compound  space group  functional  enthalpy of formation [eV/atom]
AsBi$_2$Lu$_4$P  P2/m, no. 10  DFT (PBEsol)  -1.1